Computed values

## Hf4TiC2N3 (Immm)
DFT-r2SCAN results
density of states within about 0.2 eV of the Fermi level: 0.310 states/eV per atom

## (100) NbVB surface (I4/mmm), slab thickness = 4.9 Å
DFT-HSE06 results
density of states within about 0.2 eV of the Fermi level: 0.716 states/eV per atom

## (10-11) Ag2Al3 surface (R-3m), slab thickness = 5.1 Å
DFT-r2SCAN results
density of states within about 0.2 eV of the Fermi level: 0.265 states/eV per atom

## MgSnP, thin film exposing the (10-11) face, film thickness ~8 Å, plane indexed on the ordered lattice, Si replacing the outermost Sn atoms
DFT-PBEsol results
density of states within about 0.2 eV of the Fermi level: 0.489 states/eV per atom

## Ni3Si (I4/mmm), (100) surface, 7.0 Å film
DFT-r2SCAN results
density of states within about 0.2 eV of the Fermi level: 1.030 states/eV per atom

## (100) GaSb surface (I-4m2), slab thickness = 10.9 Å
HSEsol results
density of states within about 0.2 eV of the Fermi level: 0.280 states/eV per atom

## VMoFe2 (P4/mmm), (110) surface, 5.8 Å film
DFT-r2SCAN results
remark: doubtful
density of states within about 0.2 eV of the Fermi level: 0.910 states/eV per atom
spin polarisation near the Fermi level: -11.18 %
largest spin moment on one atom: 2.587 μB

## HfTi2Si2 (P4/mbm)
HISS results
density of states within about 0.2 eV of the Fermi level: 0.522 states/eV per atom

## BaIn3Bi (I4mm)
OFR2 results
density of states within about 0.2 eV of the Fermi level: 0.422 states/eV per atom

## (110) PdNi2Sn4 surface (C2/m), slab thickness = 7.8 Å
BEEF-vdW results
density of states within about 0.2 eV of the Fermi level: 0.618 states/eV per atom

## (110) VNi2Ga surface (P4/mmm), slab thickness = 5.6 Å
GAM results
density of states within about 0.2 eV of the Fermi level: 1.028 states/eV per atom

## Hf2TiTe6 (R-3), two-dimensional crystal, 2-layer-thick film
rMS-RPBEl results
remark: doubtful: the k-mesh, or the interpolation on it, may be too coarse
density of states within about 0.2 eV of the Fermi level: 0.341 states/eV per atom

## (110) SrCaAuAl surface (Amm2), slab thickness = 10.9 Å
DFT-r2SCAN results
density of states within about 0.2 eV of the Fermi level: 0.745 states/eV per atom

## Sc3Rh (Pnma), (010) surface, 4.2 Å film
DFT-PBEsol results
density of states within about 0.2 eV of the Fermi level: 0.863 states/eV per atom

## ScAuAg, thin film exposing the (110) face, thickness ~7 Å, Cu replacing the outermost Ag atoms
DFT-r2SCAN results
density of states within about 0.2 eV of the Fermi level: 0.669 states/eV per atom

## NiCu2 (P-3m1)
DFT (LDA) results
density of states within about 0.2 eV of the Fermi level: 0.586 states/eV per atom
mean Fermi velocity: 4.814 10⁵ m/s